Calculated properties

According to a mean-field microkinetic model on rev-vdW-DF2 (worse than guessing on published processes), W growth on W(110) by thermal ALD, half-cycle A: W(CH3)6, half-cycle B: (CH3)3CNH2 (doses: 10 Pa for 2 s then 100 Pa for 10 s, with 5 s purges) (remark: this model missed its lab check; the model has no sink for the precursor's carbon, so any that stays limits growth; saturation is unsure, as dense layers rebuild the surface; no growth of W, with solid C favoured; that may be false, as this functional puts deposition too far uphill) has a net W growth per cycle (100 °C) of 0.00 atoms/nm², a net W growth per cycle (200 °C) of 0.00 atoms/nm², a net W growth per cycle (300 °C) of 0.00 atoms/nm² and a net W growth per cycle (400 °C) of 0.00 atoms/nm².